crystal & case & functional & remark & shift of the vacuum level by the adsorbate (relative to the adsorbate-free surface) [eV] \\
\hline
hydroxylated m-HfO$_{2}$($\bar{1}$11) slab with 2.3 singly coordinated and 2.3 bridge-bonded OH groups per nm² of surface & adsorbed product of the step O-Si(OEt)3* + H2O → O-Si(OH)(OEt)2* + EtOH (earlier: Si(OEt)4 binds at O-H and loses OEt as EtOH), surface coverage 0.76 nm⁻² & r2SCAN on r2SCAN+rVV10 geometries & the product may have lower forms & -0.35 \\
(0001)-oriented crystalline SiO$_{2}$ (α-quartz) with 9.7 geminal surface hydroxyls per nm² & adsorbed product of the step O-H* + Si2Cl6 → O-Si(SiCl3)Cl2* + HCl (SiCl3 = trichlorosilyl), surface coverage 0.70 nm⁻² & r2SCAN on r2SCAN+rVV10 geometries & the product may have lower forms & -0.02 \\
amorphous InGaZnO$_{4}$ with a surface OH density of 6.9 nm⁻² & intact adsorbed SiH2(NEt2)2, surface coverage 0.43 nm⁻² & r2SCAN on r2SCAN+rVV10 geometries & one small patch, and a learned potential made the glass; the surface is metastable, as it has a lower form; at best metastable, as a reacted form is lower; a bond of the surface opens & -0.08 \\
clean (101)-oriented anatase-type TiO$_{2}$ surface & intact adsorbed RuO4, surface coverage 0.86 nm⁻² & r2SCAN on r2SCAN+rVV10 geometries & - & -0.38 \\
hydroxyl-covered (0001) face of alpha-Al$_{2}$O$_{3}$ bearing 15.3 bridged OH groups per square nanometre & adsorbed product of the step O-H* + Hf(NEtMe)4 → O-Hf(NEtMe)3* + HNEtMe, surface coverage 0.73 nm⁻² & r2SCAN on r2SCAN+rVV10 geometries & the product may have lower forms & 0.49 \\
pristine hexagonal La$_{2}$O$_{3}$(0001) & intact adsorbed Hf(NMe2)4, surface coverage 0.83 nm⁻² & r2SCAN on r2SCAN+rVV10 geometries & - & -0.02 \\